Simulation summary

PBEsol ΔSCF on r²SCAN+rVV10 geometries gives a surface Cu atom (bonded to 8 Cu, and to Cl of the adsorbate; level with the adsorbate-free surface's top heavy atom; one of 4 alike) beside reacted MoO2Cl2 (split into ClMoO2 (on Cu) and Cl (on Cu)) on clean (100) surface of copper (coverage 0.99 × 10¹⁴ cm⁻²) (remark: its lab check passed, but had no case like this; other products may be lower) a Cu 2p3/2 core-level binding energy relative to EF (calibrated against one experimental peak) of 932.54 eV and a Cu 2p3/2 relative binding energy (substrate line set to zero) of -0.27 eV.